Simulation summary

tetragonal ZnPt9Sc2 (space group P4/mmm), Vac_Pt⁰ center (site 2 of 4), 24-atom host supercell; r2SCAN; mean outward displacement of first-shell atoms from the defect site: -0.024 Å; largest atomic shift in the host crystal: 0.073 Å
Ba2CuGeSi2 (space group Fmmm), neutral Ge vacancy, 24-atom cell; r2SCAN; mean outward displacement of first-shell atoms from the defect site: 0.191 Å; largest atomic shift in the host crystal: 0.409 Å
tetragonal Al5Ga2Ca2 (space group P4/mmm), Ga_Al⁰ center (10-fold site), 36-atom host supercell; r2SCAN; mean outward displacement of first-shell atoms from the defect site: 0.027 Å; largest atomic shift in the host crystal: 0.144 Å
TiPt4S3Se7 (space group P3m1), neutral Se-on-Pt antisite (site 1 of 4), 45-atom cell; r2SCAN+D3(BJ); mean outward displacement of first-shell atoms from the defect site: 0.120 Å; largest atomic shift in the host crystal: 0.164 Å
orthorhombic GaIn5P2Sb4 (space group Pmm2), Vac_In⁰ center (site 5 of 5), 24-atom host supercell; r2SCAN; mean outward displacement of first-shell atoms from the defect site: -0.475 Å; largest atomic shift in the host crystal: 0.740 Å
monoclinic Al7Mg2Ba3 (space group C2/m), Vac_Mg⁰ center, 36-atom host supercell; r2SCAN; mean outward displacement of first-shell atoms from the defect site: -0.065 Å; largest atomic shift in the host crystal: 0.154 Å
rhombohedral Nb2Zr2C3 (space group R-3m), Vac_Zr⁰ center, 28-atom host supercell; r2SCAN; mean outward displacement of first-shell atoms from the defect site: 0.020 Å; largest atomic shift in the host crystal: 0.152 Å
Ti3Hf2C2N3 (space group Imm2), neutral N vacancy (site 2 of 3), 50-atom cell; r2SCAN; mean outward displacement of first-shell atoms from the defect site: 0.088 Å; largest atomic shift in the host crystal: 0.127 Å
tetragonal InIr4Ti3 (space group P4/mmm), Vac_In⁰ center, 32-atom host supercell; r2SCAN; mean outward displacement of first-shell atoms from the defect site: -0.097 Å; largest atomic shift in the host crystal: 0.294 Å
orthorhombic CuAg5Au6 (space group Immm), Cu_Ag⁰ center (site 1 of 3), 36-atom host supercell; r2SCAN; mean outward displacement of first-shell atoms from the defect site: -0.043 Å; largest atomic shift in the host crystal: 0.060 Å
rhombohedral GaInSc3N5 (space group R3m), Vac_Sc⁰ center (site 2 of 3), 40-atom host supercell; r2SCAN; mean outward displacement of first-shell atoms from the defect site: 0.130 Å; largest atomic shift in the host crystal: 0.134 Å
Ti6ZnTe2 (space group P-62m), neutral Zn-on-Ti antisite (11-fold site), 27-atom cell; r2SCAN; mean outward displacement of first-shell atoms from the defect site: 0.005 Å; largest atomic shift in the host crystal: 0.207 Å
trigonal Fe2LaBa3O9 (space group P-3m1), Vac_Ba⁰ center (9-fold site), 30-atom host supercell; r2SCAN; mean outward displacement of first-shell atoms from the defect site: 0.028 Å; largest atomic shift in the host crystal: 0.138 Å
cubic Si3As4 (space group P-43m), As_Si⁰ center, 28-atom host supercell; r2SCAN; mean outward displacement of first-shell atoms from the defect site: 0.141 Å; largest atomic shift in the host crystal: 0.148 Å
tetragonal Pt4La2GeSi3 (space group P-4m2), La_Pt⁰ center (site 1 of 3), 30-atom host supercell; r2SCAN; mean outward displacement of first-shell atoms from the defect site: 0.352 Å; largest atomic shift in the host crystal: 0.355 Å
trigonal Cd8Se5Te3 (space group P3m1), Vac_Te⁰ center (site 1 of 3), 48-atom host supercell; HSE06; mean outward displacement of first-shell atoms from the defect site: -0.371 Å; largest atomic shift in the host crystal: 0.674 Å
α-Y2NCl3, Vac_Cl⁰ center (3-fold site), 24-atom host supercell; r2SCAN; mean outward displacement of first-shell atoms from the defect site: -0.014 Å; largest atomic shift in the host crystal: 0.159 Å
orthorhombic AlZn3Y4 (space group Pmmm), Vac_Al⁰ center, 32-atom host supercell; r2SCAN; mean outward displacement of first-shell atoms from the defect site: -0.051 Å; largest atomic shift in the host crystal: 0.091 Å
tetragonal Ag2BaF8 (space group I422), Vac_Ag⁰ center, 33-atom host supercell; r2SCAN; mean outward displacement of first-shell atoms from the defect site: -0.402 Å; largest atomic shift in the host crystal: 0.444 Å
orthorhombic Al2In5Sb7 (space group Imm2), Vac_Sb⁰ center (site 1 of 4), 28-atom host supercell; r2SCAN; mean outward displacement of first-shell atoms from the defect site: -0.330 Å; largest atomic shift in the host crystal: 1.122 Å
tetragonal Pd3Ir (space group I4/mmm), Pd_Ir⁰ center, 32-atom host supercell; r2SCAN; mean outward displacement of first-shell atoms from the defect site: 0.024 Å; largest atomic shift in the host crystal: 0.026 Å
tetragonal InZnAg5 (space group P4/mmm), Vac_Ag⁰ center (11-fold site), 28-atom host supercell; r2SCAN; mean outward displacement of first-shell atoms from the defect site: -0.037 Å; largest atomic shift in the host crystal: 0.192 Å
monoclinic Sn3GeSi12 (space group Cm), Sn_Si⁰ center (site 11 of 12), 32-atom host supercell; r2SCAN; mean outward displacement of first-shell atoms from the defect site: 0.169 Å; largest atomic shift in the host crystal: 0.193 Å
triclinic MgNa3HP2O8 (space group P-1), Vac_P⁰ center, 45-atom host supercell; r2SCAN; mean outward displacement of first-shell atoms from the defect site: -0.217 Å; largest atomic shift in the host crystal: 1.190 Å
tetragonal NiRh4 (space group I4/mmm), Vac_Ni⁰ center, 25-atom host supercell; r2SCAN; mean outward displacement of first-shell atoms from the defect site: -0.020 Å; largest atomic shift in the host crystal: 0.035 Å
NpB2C (space group R-3m), neutral B-on-C antisite, 24-atom cell; PBEsol; mean outward displacement of first-shell atoms from the defect site: 0.077 Å; largest atomic shift in the host crystal: 0.077 Å
tetragonal Pt8Te (space group I4/mmm), Vac_Pt⁰ center (next to 10 Pt and 2 Te), 27-atom host supercell; r2SCAN; mean outward displacement of first-shell atoms from the defect site: -0.077 Å; largest atomic shift in the host crystal: 0.264 Å
RbKAuSb (space group Ama2), neutral Rb-on-K antisite, 32-atom cell; r2SCAN; mean outward displacement of first-shell atoms from the defect site: 0.018 Å; largest atomic shift in the host crystal: 0.137 Å
In4PAsSb2 (space group P-4m2), neutral As-on-P antisite, 32-atom cell; r2SCAN; mean outward displacement of first-shell atoms from the defect site: 0.061 Å; largest atomic shift in the host crystal: 0.061 Å
tetragonal Hg4SSe2Te (space group I-42m), Hg_Se⁰ center, 32-atom host supercell; r2SCAN; mean outward displacement of first-shell atoms from the defect site: 0.144 Å; largest atomic shift in the host crystal: 0.202 Å
orthorhombic Co3MnB2 (space group Fmm2), Mn_Co⁰ center (next to 4 B, 7 Co and 4 Mn), 36-atom host supercell; PBEsol; mean outward displacement of first-shell atoms from the defect site: -0.001 Å; largest atomic shift in the host crystal: 0.019 Å
hexagonal Ru3Mo2W (space group P-6m2), Vac_Mo⁰ center, 54-atom host supercell; r2SCAN; mean outward displacement of first-shell atoms from the defect site: -0.047 Å; largest atomic shift in the host crystal: 0.094 Å